Simulation summary

1. the reaction CHCHCHC(CH)CHC* → CCHCHC(CH)CHC* + H* on Ru(0001): harmonic transition-state theory on rev-vdW-DF2 (remark: this method missed its lab check on barriers) log10 of the forward rate constant in s⁻¹ at 200 °C 11.5, log10 of the forward rate constant in s⁻¹ at 300 °C 11.8, log10 of the forward rate constant in s⁻¹ at 400 °C 12.1, log10(k$_{rev}$/s⁻¹) at 300 °C, per site at unit coverages 8.1
2. reaction Mo((CH3)3CN)2(N(CH3)2)2* → Mo(CH3C(CH2)(CH3)N)((CH3)3CN)(N(CH3)2)2* + H* on Mo(110): harmonic transition-state theory on rev-vdW-DF2 (remark: this method missed its lab check on barriers) log10 of the forward rate constant in s⁻¹ at 200 °C 6.1, log10 of the forward rate constant in s⁻¹ at 300 °C 7.2, log10 of the forward rate constant in s⁻¹ at 400 °C 8.0, log10(k$_{rev}$/s⁻¹) at 300 °C, per site at unit coverages 2.5, log10 of the reactive sticking coefficient at 300 °C 0.0